Calculated properties

Task: estimate the r2SCAN-D4//ωB97X-D3(BJ) result for gaseous Ni(CO)3(PMe3) (name: tricarbonyl(trimethylphosphine)nickel) (remark: not checked against measurements; the double hybrid and the other functionals disagree; the ion is at best metastable).
Answer: E(neutral) − E(anion) at the anion's equilibrium geometry 0.69 eV

Q: What does CCSD(T)//ωB97X-D3(BJ) give for gaseous CF3CHO (name: trifluoroacetaldehyde) (remark: not checked against measurements)?
A: The E(neutral) − E(anion) at the anion's equilibrium geometry is 0.93 eV.